Simulation summary

Q: What does r2SCAN+rVV10 give for the reaction Si-O + H2 → Si-H + H-O of one molecule with one Si-O bond in PSG with a 1:8 P:Si atomic ratio (modeled as Si<sub>32</sub>P<sub>4</sub>O<sub>74</sub>) (molecule alongside, prior to cleavage of one 1.63 Å bond chosen for its low-lying saddle point, between the attacked Si (bonded to 4 O) and the leaving O (bonded to 2 Si, angle at O 127°)) (remark: the glass is a bond-switching model)?
A: The Bader charge of the attacked Si is 3.27 e, the Bader charge of the leaving O is -1.63 e, the Bader charge of the molecule's attacking H is -0.01 e and the Bader charge of the transferred H is 0.02 e.

Task: estimate the harmonic transition-state theory on rev-vdW-DF2 result for the reaction CH2NCCH* → CHCNCH* + H* on Al/Co-terminated CoAl(110) (remark: this method missed its lab check on barriers).
Answer: log10 of the forward rate constant in s⁻¹ (200 °C) 10.9, log10 of the forward rate constant in s⁻¹ (300 °C) 11.4, log10 of the forward rate constant in s⁻¹ (400 °C) 11.7, log10 of the backward rate constant in s⁻¹ (300 °C, per site at unit coverages) 5.3 and log10 of the reaction probability per collision from the gas (300 °C) 0.0

Q: What does HISS give for selenium substituting for oxygen (Se<sub>O</sub>) in InGaZnO<sub>4</sub> (IGZO) (P2/m) (cation-ordered model, O sublattice site surrounded by 1 Ga + 3 In at 2.15 Å on average, spin moment 1 μB at charge +3 and 0 μB at charge +2, higher-energy local minimum at charge +2) (remark: it has rearranged away from the named sites; one charge is never the lowest (negative U); an unsure charge correction; one vibration describes it poorly; such values missed their lab check)?
A: The Huang Rhys factor (charge +3, from the geometry of charge +2) is 55, the effective phonon energy (charge +3, along the +3/+2 configuration coordinate) is 16 meV, the Huang Rhys factor (charge +2, from the geometry of charge +3) is 97, the effective phonon energy (charge +2, along the +3/+2 configuration coordinate) is 18 meV and the emission width at 0 K (electron capture at charge +3) is 0.44 eV.

Q: What does harmonic transition-state theory on RPBE//rev-vdW-DF2 give for the CH<sub>3</sub>NC(CH<sub>3</sub>)NCH<sub>2</sub>* + O* → CH<sub>3</sub>NC(CH<sub>3</sub>)NCH* + OH* step on the (111) surface of Ni?
A: The log10 of the forward rate constant in s⁻¹ (200 °C, per site at unit coverages) is 1.0, the log10 of the forward rate constant in s⁻¹ (300 °C, per site at unit coverages) is 3.2, the log10 of the forward rate constant in s⁻¹ (400 °C, per site at unit coverages) is 4.7 and the log10 of the backward rate constant in s⁻¹ (300 °C, per site at unit coverages) is 4.4.

Q: What does RPBE ΔSCF on r2SCAN+rVV10 geometries give for an O atom (bonded to Mo) of intact adsorbed MoOCl4 on uncovered (111) face of copper (coverage = 1.14/nm2) (remark: not checked against measurements; at best metastable, as a reacted form is lower; a charge-transfer final state, so the main line may lie higher)?
A: The core-level O 1s binding-energy shift (relative to O bonded to Mo in gaseous MoOCl4, after adding the adsorbate-free surface's work function) is -3.39 eV.

Q: What does transition-state theory on HSE06-D3(BJ)//r2SCAN+rVV10 give for the reaction N-H* + Ru(dmpd)2 → N-Ru(dmpd)* + Hdmpd (Ru(dmpd)2 = bis(2,4-dimethylpentadienyl)ruthenium) on β-Si<sub>3</sub>N<sub>4</sub>(0001) surface with OH and NH densities of 6.0 and 6.0 nm⁻², respectively (1.50 nm² periodic slab, gas held at 10 Pa) (remark: r2SCAN+rVV10 missed its lab check on sticking probabilities; a higher saddle may lie on the way; the slab has a lower form; with estimated vibrations)?
A: The log10 of the net rate per site in s⁻¹, ignoring competing reactions (150 °C) is -17.4, the log10 of the net rate per site in s⁻¹, ignoring competing reactions (250 °C) is -14.3, the log10 of the net rate per site in s⁻¹, ignoring competing reactions (350 °C) is -12.1 and the log10 of the net rate per site in s⁻¹, ignoring competing reactions (450 °C) is -10.5.

Q: What does r2SCAN give for wurtzite AlN with 33.3% Y on the cation sublattice ((0001) film, equibiaxial strain +1%, one SQS realization (Al<sub>32</sub>Y<sub>16</sub>N<sub>48</sub>), single polarization domain) (remark: the same calculation in r2SCAN+rVV10 missed its lab check)?
A: The piezoelectric constant d33,f of a clamped film (along its normal) is 10.11 pm/V.

Q: What does r2SCAN give for zinc blende AlN with Nd on 33.3% of the cation sites (stress-free, one quasi-random Al32Nd16N48 cell) (remark: not checked against measurements)?
A: The energy relative to the wurtzite phase is 63.6 meV per formula unit.

Q: What does HSE06 on r2SCAN+rVV10 geometries give for an M-phase (P21/c) HfO<sub>2</sub> (011) film with 8 layers of metal ions and vacuum on both sides (after replacement of 3 O with 3 NH per 37 Å² on each of the two surfaces) (remark: not checked against measurements; sensitive to the arrangement of H; the k-mesh can miss a band edge)?
A: The electron affinity (from the bulk band edge, mean of both faces) is 0.55 eV.

Task: estimate the r2SCAN ΔSCF on r2SCAN+rVV10 geometries result for a surface O atom (bonded to 2 Si, and to Hf of the adsorbate; 0.5 Å below the adsorbate-free surface's top heavy atom) beside intact adsorbed Hf(NEtMe)4 on dehydrated amorphous SiO<sub>2</sub> surface exposing strained silicon atoms and bearing 1.4 free OH groups per square nanometer (coverage = 0.69/nm2) (remark: its lab check passed, but had no case like this; one small patch, and a learned potential made the glass; the surface is metastable, as it has a lower form; at best metastable, as a reacted form is lower).
Answer: core-level O 1s binding energy (from the vacuum level of the adsorbate-free surface, calibrated to one measured line) 537.32 eV, core-level O 1s binding-energy shift (relative to the substrate's own line) -0.85 eV, initial-state part of the O 1s shift (relative to the substrate's own line) -0.03 eV and final-state (screening) part of the O 1s shift (relative to the substrate's own line) -0.82 eV

Task: estimate the B2GP-PLYP-D3(BJ)//ωB97X-D3(BJ) result for gaseous PtCl2 (name: platinum dichloride) (remark: the singlet is spin-contaminated, so the true gap is probably about twice this).
Answer: electronic energy of the singlet relative to the triplet 0.27 eV

Task: estimate the ωB97M-V//ωB97X-D3(BJ) result for the gas-phase dissociation SnCl4(PMe3)⁻ → SnCl3(PMe3)⁻ + Cl (remark: not checked against measurements).
Answer: dissociation energy at 0 K 2.02 eV

Q: What does HSE06+rVV10 on r2SCAN+rVV10 geometries give for one Ti atom on free-standing monolayer 1H-WSe2 with O in place of one Se of the upper face (remark: the same calculation in r2SCAN+rVV10 missed its lab check; a lower state that displaces an atom of the sheet isn't counted)?
A: The binding energy (at its deepest site, against the free atom, positive if bound) is 2.71 eV and the energy relative to an adatom on the pristine sheet (at its deepest site) is -1.35 eV.

Task: estimate the ωB97X-D3(BJ) result for gaseous MoH2F2⁺ (doublet, rearranged, cation of: difluorodihydridomolybdenum).
Answer: zero-point energy 0.536 eV, lowest harmonic wavenumber 166 cm-1 and highest harmonic wavenumber 2620 cm-1

Q: What does DLPNO-CCSD(T)/CBS//B3LYP-D4 plus ωB97M-V/SMD solvation give for the aqueous-phase hydrolysis of the B-N linkage by water in the B(OH)<sub>2</sub>-NHSiH<sub>3</sub> cluster representing SiBN (associative reaction in pure water with 3 more waters included explicitly) (remark: this method missed its lab check; in ωB97M-V/SMD it lies below a neighboring minimum, so is no barrier from that side)?
A: The Gibbs energy of the first transition state relative to the separated reactants (B-O forms, 25 °C) is 71.7 kJ/mol.

Task: estimate the ωB97X-D3(BJ) result for gaseous BrF2 (name: bromine difluoride).
Answer: Hirshfeld charge on the Br atom 0.40 e, Hirshfeld charge on each F atom -0.20 e, Hirshfeld spin population on the Br atom 0.60 and Hirshfeld spin population on each F atom 0.20

Task: estimate the r2SCAN+rVV10 result for the reaction BH3(g) → BH2* + H* (dissociative adsorption; BH2 goes to the Ge atom and H to the Si atom) at neighbouring atoms of two dimers in one row (bare Si and bare Ge) on clean Si(001) 2×1 (periodic surface cell, 2.36 nm²).
Answer: length of the new B-Ge bond in the product 2.00 Å and length of the new H-Si bond in the product 1.49 Å

Q: What does r2SCAN+rVV10 give for rocksalt-structured AlN with 4.17% of its cation sites taken by Ca and 4.17% by Hf (cell and ions relaxed to zero stress, single Al<sub>44</sub>Ca<sub>2</sub>Hf<sub>2</sub>N<sub>48</sub> SQS cell)?
A: The mean Bader charge of Al is 2.54 e, the mean Bader charge of Hf is 2.42 e, the mean Bader charge of Ca is 1.37 e and the mean Bader charge of N is -2.48 e.

Task: estimate the r2SCAN result for Ni on the Al site at the coincidence interface between NiAl(110) and O-terminated α-quartz SiO<sub>2</sub>(0001) (most stable site, one antisite atom per 1.74 nm², matched at 15:8 surface cells, rotated by 30°, SiO<sub>2</sub> strained by 2.9% and 0.8%) (remark: an idealized interface, with no sites tried inside the SiO2; the partner has distorted).
Answer: shortest Ni-Ni distance from the antisite atom 2.32 Å, shortest Ni-Al distance from the antisite atom 2.54 Å, Bader charge of the Ni antisite atom -0.41 e, Hirshfeld magnetic moment of the Ni antisite atom 0.00 μB and Voronoi volume of the Ni antisite atom 11.1 Å³

Q: What does transition-state theory on optB88-vdW//r2SCAN+rVV10 give for trimethoxy(propyl)silane adsorbed on Si(100)-(2×1), with one H on each dimer atom (1.18 nm² cell) (remark: not checked against measurements)?
A: The log10 of the rate constant of molecular desorption in s⁻¹ (150 °C) is 10.7, the log10 of the rate constant of molecular desorption in s⁻¹ (250 °C) is 12.1 and the log10 of the rate constant of molecular desorption in s⁻¹ (350 °C) is 13.0.

Q: What does CCSD(T)//ωB97X-D3(BJ) give for the gas-phase ion-pair formation e⁻ + AsH2Et → AsH2⁻ + C2H5⁺ + e⁻ (remark: not checked against measurements)?
A: The thermochemical threshold energy at 0 K is 9.41 eV.

Task: estimate the PW6B95-D3(BJ)//ωB97X-D3(BJ) result for the reactant complex of the gas-phase reaction Hf(CH3)2Cp2 + HOSiH2OSiH2OH → Hf(OSiH2OSiH2OH)(CH3)Cp2 + CH4 (singlet; second reactant: a molecular model of a pair of neighbouring silanols; surface modeled: silica) (remark: not checked against measurements).
Answer: enthalpy at 298 K relative to the separated reactants -29.1 kJ/mol

Q: What does BEEF-vdW on rev-vdW-DF2 geometries give for an ordered monolayer of the aminosilane C6H17NSi (O-H* + R-SiMe2(NMe2) → O-SiMe2R* + HNMe2, R = ethyl) on hydroxylated α-Al2O3(0001), with 15.3 bridging OH per nm² (2.56 molecules per nm², 2 per cell) (remark: this kind of calculation missed its lab check; such changes were mostly too negative)?
A: The change in work function on coating (the step in the vacuum level, with no band bending) is 0.36 eV.

Q: What does PBEsol give for adsorbed atomic C on the (0001) surface of Ru (P63/mmc) (unreconstructed, with the B step (close-packed, with a triangular microfacet), on the vicinal (01-19) surface with terraces 10.5 Å wide on average, between A and B steps in turn, one C per 8.1 Å of step, with C at the step, in an hcp hollow, bonded to 2 Ru of the terrace and 1 Ru of the step's foot) (remark: converged only to about 0.04 eV)?
A: The change in the work function from the clean surface's is 0.03 eV.

Task: estimate the rev-vdW-DF2 result for a layer of adsorbed SiF on the Si-terminated PtSi(011) slab (axes labelled so that b < a < c) (cell cross-section 1.58 nm^2) (remark: lies above a mixture of thinner and denser layers in rev-vdW-DF2).
Answer: work function (5.1 per nm²) 5.73 eV and mean Bader charge per adsorbate (5.1 per nm²) 0.25 e

Q: What does RPBE//rev-vdW-DF2 give for Cu(hfac)2 adsorbed on Al-terminated θ-CuAl2(001) precovered with 21.9 Cu per nm² (1.83 nm² cell, hfac: hexafluoroacetylacetonate) (remark: the same calculation in rev-vdW-DF2 missed its lab check on clean surfaces; the surface itself rearranges; the layer rearranges into a lower form than its reference; it may split as it lands; the layer is metastable)?
A: The adsorption energy (negative if bound) is -0.73 eV and the change in adsorption energy from the clean surface (positive if weaker) is 2.55 eV.

Q: What does r2SCAN give for non-polar orthorhombic (Pbcn) Hf0.5Zr0.5O2 with Sc on 6.25% of the cation sites and compensating vacancies on 1.56% of the O sites (clamped to the polar phase's (001) plane at -3% biaxial strain, in its own lowest orientation, one quasi-random Hf15Zr15Sc2O63 cell) (remark: not checked against measurements)?
A: The energy relative to the polar Pca21 film is 4.3 meV per formula unit.

Q: What does ωB97M-V//PBE0-D3(BJ) give for the gas-phase reaction La(OiPr)3 → La(OiPr)2 + OiPr (remark: not checked against measurements)?
A: The bond dissociation enthalpy at 298 K is 458.1 kJ/mol, the Gibbs energy of reaction at 298 K and 1 bar is 406 kJ/mol, the Gibbs energy of reaction at 500 K and 1 bar is 368 kJ/mol and the Gibbs energy of reaction at 700 K and 1 bar is 329 kJ/mol.

Task: estimate the ωB97X-D3(BJ) result for gaseous AlH(iBu)⁻ (singlet, anion of: hydrido(isobutyl)aluminium).
Answer: Hirshfeld charge on the Al atom -0.27 e, Hirshfeld charge on the lone H on the central Al -0.27 e and Hirshfeld charge on the isobutyl ligand -0.46 e

Task: estimate the HSE06 on r2SCAN geometries result for an In atom (with a share of the trapped electrons; neighbours O at 2.09, 2.23 and 2.27 Å; nearest metal In at 2.90 Å; 3.72 Å from the defect) at interstitial H (charge -1; as a hydroxyl; nearest metals Zn at 2.3 Å, Ga at 2.4 Å, Zn at 2.7 Å, In at 2.8 Å and Ga at 2.8 Å) in amorphous In-Ga-Zn-O (In:Ga:Zn = 3:1:2) (remark: such values missed their lab check, which had only other elements; a learned potential made the glass; it may ionize in a larger cell; metals trap two of the electrons, and in HSE06 such forms are almost never as stable as charge +1; includes a lasting rearrangement of the glass).
Answer: quadrupole coupling C_Q of ¹¹⁵In -305 MHz and field-gradient asymmetry η 0.41

Q: What does HISS give for interstitial F in amorphous In-Ga oxide (In:Ga = 1:2) (at a site where it rests at charge -1 as a fluoride ion, with F bonded to In at 2.10 Å, In at 2.10 Å, Fermi level at the conduction band minimum, against ½F2) (remark: a learned potential made the glass; not checked against measurements; one site in one model)?
A: The formation energy (charge -1) is -4.00 eV.

Q: What does HSE06 give for potassium substituting for zirconium (K<sub>Zr</sub>) in monoclinic zirconia (remark: the host's gap may be too narrow)?
A: The transition level above valence band (0/-1) is 1.37 eV, the transition level below conduction band (0/-1) is 3.89 eV, the transition level above valence band (-1/-3) is 1.71 eV and the transition level below conduction band (-1/-3) is 3.56 eV.